Calculated properties

thermal ALD of Rh on Rh(111) from Rh(acac)(CO)2, then H2O2, doses: 10 Pa for 2 s then 100 Pa for 10 s, with 5 s purges, acac: acetylacetonate
functional: a mean-field microkinetic model on optB88-vdW//rev-vdW-DF2 (worse than guessing on published processes)
remark: this model missed its lab check; the model has no sink for the precursor's carbon, so any that stays limits growth; saturation is unsure, as dense layers rebuild the surface; self-limited growth
net growth per cycle (GPC) of Rh at 200 °C: 5.2 atoms/nm²